First-principles data

Q: What does r2SCAN give for Ta at the fcc Cu Σ13 (510)[001] symmetric tilt boundary (Cu substitutional site, 1.9 Å off the boundary plane, 1 solute/0.98 nm²) (remark: this method missed its lab check)?
A: The segregation energy from a substitutional site in bulk Cu (negative if bound) is -0.31 eV.